DFT results

| compound | symmetry | functional | remark | direct-transition absorption onset at α = 1 × 10⁴ cm⁻¹ [eV] | computed offset of the absorption onset above the band gap [eV] | direct-transition absorption onset at α = 10 × 10⁴ cm⁻¹ [eV] | direct absorption coefficient at 589 nm [per μm] | limiting efficiency of a 0.5-micrometre-thick solar cell based on the direct absorption spectrum [%] |
|---|---|---|---|---|---|---|---|---|
| monoclinic BiCdO2I | No. 11 | r²SCAN+rVV10 shifted to the HSE06 gap | - | 3.43 | 0.33 | 3.77 | 0.00 | 1.4 |
| triclinic C14H14N2O2S | No. 2 | r²SCAN+rVV10 shifted to the HSE06 gap | - | 3.46 | 0.01 | 3.47 | 0.00 | 1.4 |
| orthorhombic NH4HF2 | No. 53 | r²SCAN+rVV10 shifted to the HSE06 gap | - | 9.47 | 0.18 | 10.02 | 0.00 | 0.0 |
| rhombohedral MgSeO3·6H2O | No. 146 | r²SCAN+rVV10 shifted to the HSE06 gap | - | 6.74 | 0.07 | 6.74 | 0.00 | 0.0 |
| trigonal Y2H2IBr3 | No. 156 | r²SCAN shifted to the HSE06 gap + spin-orbit coupling | - | 3.97 | 0.22 | 4.29 | 0.00 | 0.1 |
| trigonal RbGaSiO4 | No. 159 | r²SCAN shifted to the HSE06 gap | - | 6.94 | 1.06 | 7.32 | 0.00 | 0.0 |
| monoclinic C18H15BrO3 | No. 4 | r²SCAN+rVV10 shifted to the HSE06 gap | - | 3.95 | 0.20 | 4.22 | 0.00 | 0.1 |
| rhombohedral K2LiGa3F12 | No. 166 | r²SCAN shifted to the HSE06 gap | - | 8.13 | 0.36 | 8.91 | 0.00 | 0.0 |
| CdMn5Cl12 | C2/m | r²SCAN+U+rVV10 shifted to the HSE06 gap | - | 5.36 | 0.64 | 6.32 | 0.00 | 0.0 |
| orthorhombic KMnF3 | No. 74 | r²SCAN+U shifted to the HSE06 gap | - | 6.31 | 1.10 | 6.88 | 0.00 | 0.0 |
| monoclinic Li2SeO4·H2O | No. 4 | r²SCAN shifted to the HSE06 gap | - | 7.00 | 0.60 | 7.37 | 0.00 | 0.0 |
| orthorhombic ordered Sc0.5Al0.5N | No. 26 | r²SCAN shifted to the HSE06 gap | - | 4.57 | 0.34 | 5.06 | 0.00 | 0.0 |
| monoclinic SrPb2O2Br2 | No. 12 | r²SCAN+rVV10 shifted to the HSE06 gap | - | 3.45 | 0.07 | 4.45 | 0.00 | 1.4 |
| monoclinic TmAc2ScS6 | No. 14 | r²SCAN shifted to the HSE06 gap | 4f levels left out | 3.29 | 0.16 | 3.66 | 0.00 | 2.4 |
| K2TlAsCl6 | R3 | r²SCAN+rVV10 shifted to the HSE06 gap | - | 2.88 | 0.02 | 3.38 | 0.00 | 5.9 |
| K4HfS4 | P-1 | r²SCAN+rVV10 shifted to the HSE06 gap | - | 4.47 | 0.35 | 4.61 | 0.00 | 0.0 |